crystal, system, functional, remark, result
a-HfO2 (6.7 OH/nm²), "inhibitor layer of butanoic acid (bound by nPrCOOH + OH* → C4H7O2* + H2O), surface cell area 1.19 nm², 0.8 molecules nm⁻²", r2SCAN+rVV10, one patch of a glass that a learned potential made, highest occupied level of the slab (relative to vacuum) -5.72 eV; lowest unoccupied level of the slab (relative to vacuum) -1.42 eV
amorphous InGaZnO4 (a-InGaZnO4), "In atom (bonded to 5 O; to 6 O without the defect; 2.61 Å from the defect) at an O vacancy holding one H (charge +1; as H on metal; the missing O was bonded to 3 In and 1 Ga; nearest metals Ga at 1.9 Å, In at 2.2 Å, In at 2.4 Å, In at 2.6 Å and Ga at 3.6 Å)", LAK on r2SCAN geometries, "such values missed their lab check, which had only other elements; a learned potential made the glass; the sign means little, as η is near 1", quadrupole coupling C_Q of ¹¹⁵In 166 MHz